When C-doped Σ9 (221)[1-10] symmetric tilt grain boundary of fcc Ir (Γ = 1/0.89 atoms/nm²) is calculated with RPBE (remark: the same calculation in r2SCAN missed its lab check), the lowest segregation energy, referenced to an interstitial site in bulk Ir (negative values favour segregation) is -1.52 eV.